First-principles data

At the LDA level, Na2Bi2O2SSe (P4mm, no. 99) (+1.5% axial strain in the [001] direction) shows a strain energy Es of 0.930 meV/atom and a σ (uniaxial, tension positive) of 1.075 GPa. At the r2SCAN level, tungsten triselenide (Pm-3m, no. 221) ((001) biaxial strain, ε = +0.8%) (remark: doubtful) shows a strain energy Es of 1.772 meV/atom. According to PET-OMat-S (machine-learned potential), Ge4C (R3m, no. 160) ((0001) biaxial strain, ε = +2%) has a strain energy Es of 7.006 meV/atom and a half-trace of the in-plane stress tensor (compression negative) of 2.871 GPa. At the B1WC level, Si (Ia-3) (-0.8% biaxial strain in the (001) plane) shows a strain energy Es of 1.714 meV/atom and a half-trace of the in-plane stress tensor (compression negative) of -1.812 GPa. According to GAM, copper aluminum sulfide (P6_3/mmc, no. 194) (uniaxially strained by +2.4% along [11-20], zero transverse strain) has a strain energy Es of 2.934 meV/atom and a σ (uniaxial, tension positive) of 2.188 GPa. According to MACE-MPA-0+D3(BJ) (machine-learned potential), ScSeF (C2/m, no. 12) (+2.25% biaxial (001) strain at constant perpendicular cell length) has a strain energy Es of 9.985 meV/atom and a half-trace of the in-plane stress tensor (compression negative) of 3.711 GPa. At the PET-OMat-S+D3(BJ) (machine-learned potential) level, 3R-cuprous aluminate (+3% biaxial (10-10) strain at constant perpendicular cell length) shows a strain energy Es of 26.70 meV/atom and a half-trace of the in-plane stress tensor (compression negative) of 13.15 GPa. According to r2SCAN+D3(BJ)-ATM, Ga3AlP2As2 (R3m) (+1% biaxial strain in the (11-20) plane) has a strain energy Es of 2.379 meV/atom and a half-trace of the in-plane stress tensor (compression negative) of 1.768 GPa. According to PET-MAD-S 1.6 (machine-learned potential), In5GaAs3PSb2 (P1, no. 1) ((010) biaxial strain, ε = -1.2%) has a strain energy Es of 1.838 meV/atom and a half-trace of the in-plane stress tensor (compression negative) of -0.876 GPa. According to N12, scandium oxysulfide (P-3m1, no. 164) (-4.5% axial strain in the [0001] direction) has a strain energy Es of 17.15 meV/atom and a σ (uniaxial, tension positive) of -8.994 GPa. According to r2SCAN, Tl2ZrCl4IBr (Cm, no. 8) (+4.5% biaxial (001) strain at constant perpendicular cell length) has a strain energy Es of 11.14 meV/atom and a half-trace of the in-plane stress tensor (compression negative) of 1.038 GPa. According to SevenNet-0 (machine-learned potential), strontium dialuminate (C2/c, no. 15) (+2% axial strain in the [010] direction) has a strain energy Es of 2.621 meV/atom and a σ (uniaxial, tension positive) of 3.132 GPa. At the MACE-MPA-0 (machine-learned potential) level, Ruddlesden-Popper barium orthostannate (I4/mmm, no. 139) (+1% axial strain in the [110] direction) shows a strain energy Es of 0.695 meV/atom and a σ (uniaxial, tension positive) of 1.292 GPa. At the optPBE-vdW level, SiO2 (P21/c) (-2.4% biaxial strain in the (001) plane, other dimensions held) shows a strain energy Es of 3.893 meV/atom and a half-trace of the in-plane stress tensor (compression negative) of -1.564 GPa. According to rVV10, rhombohedral Sb2Te3 (R-3m) (+2.4% shear strain between [1-100] and [11-20]) has a strain energy Es of 1.581 meV/atom and a τ of 0.619 GPa. According to PET-OMAD-S (machine-learned potential), KNa2P (Pmmn, no. 59) ((001) biaxial strain, ε = -0.75%) has a strain energy Es of 0.326 meV/atom and a half-trace of the in-plane stress tensor (compression negative) of -0.253 GPa. At the PET-MAD-S 1.6+D3(BJ) (machine-learned potential) level, LaH2I (P-3m1, no. 164) (+1.8% shear, axes [11-20] and [0001]) shows a strain energy Es of 0.188 meV/atom and a τ of 0.151 GPa. According to r2SCAN+rVV10, HfTi4S10 (C2/m) (+1.6% biaxial strain in the (001) plane) has a strain energy Es of 3.426 meV/atom and a half-trace of the in-plane stress tensor (compression negative) of 1.682 GPa. At the rVV10 level, Hf3PtS3Se5 (P3m1, no. 156) ((0001) biaxial strain, ε = -1%) shows a strain energy Es of 2.246 meV/atom and a half-trace of the in-plane stress tensor (compression negative) of -1.527 GPa. According to r2SCAN+D4, antifluorite dimagnesium carbide (+3% biaxial (001) strain at constant perpendicular cell length) has a strain energy Es of 20.88 meV/atom and a half-trace of the in-plane stress tensor (compression negative) of 7.934 GPa. At the PBEsol level, thortveitite-type yttrium pyrosilicate ((001) biaxial strain, ε = +1%) shows a strain energy Es of 1.639 meV/atom and a half-trace of the in-plane stress tensor (compression negative) of 2.019 GPa. According to SOGGA, InGa4AlSb6 (P3m1, no. 156) (-1.5% axial strain in the [11-20] direction) has a strain energy Es of 1.401 meV/atom and a σ (uniaxial, tension positive) of -1.069 GPa. At the r2SCAN level, hexagonal chromium disilicide (+3% axial strain in the [11-20] direction) shows a strain energy Es of 12.59 meV/atom and a σ (uniaxial, tension positive) of 11.24 GPa. At the HSE06 level, Ta3Nb3As3Sb2P (C2) (-1.5% biaxial strain in the (001) plane) shows a strain energy Es of 10.69 meV/atom and a half-trace of the in-plane stress tensor (compression negative) of -6.497 GPa. At the OFR2 level, TaNi5 (P-62m, no. 189) (-4.5% axial strain in the [0001] direction) shows a strain energy Es of 23.98 meV/atom and a σ (uniaxial, tension positive) of -14.62 GPa. According to Hartree-Fock, chalcopyrite ZnGeAs2 (I-42d) (+3.6% biaxial strain in the (001) plane) has a strain energy Es of 22.86 meV/atom and a half-trace of the in-plane stress tensor (compression negative) of 4.180 GPa. At the optB88-vdW level, RbAu3Si (R3m, no. 160) ((11-20) biaxial strain, ε = +1%) shows a strain energy Es of 1.274 meV/atom and a half-trace of the in-plane stress tensor (compression negative) of 0.873 GPa. According to PBEsol, Al3PAs2 (P3m1, no. 156) ((0001) biaxial strain, ε = +0.8%) has a strain energy Es of 1.430 meV/atom and a half-trace of the in-plane stress tensor (compression negative) of 1.308 GPa. According to r2SCAN+SOC, monoclinic wolframite scandium niobate (+2% axial strain in the [001] direction) has a strain energy Es of 3.124 meV/atom and a σ (uniaxial, tension positive) of 4.339 GPa. At the MACE-MPA-0+D3(BJ) (machine-learned potential) level, In3AsS3 (Cm, no. 8) (+3% axial strain in the [001] direction) shows a strain energy Es of 3.286 meV/atom and a σ (uniaxial, tension positive) of 1.254 GPa. According to r2SCAN+D3(BJ), gray selenium (-3% biaxial (10-10) strain at constant perpendicular cell length) has a strain energy Es of 12.48 meV/atom and a half-trace of the in-plane stress tensor (compression negative) of -2.530 GPa. According to BLYP, calcium peroxide (Pna2_1, no. 33) (-3% biaxial (001) strain at constant perpendicular cell length) has a strain energy Es of 16.27 meV/atom and a half-trace of the in-plane stress tensor (compression negative) of -6.911 GPa.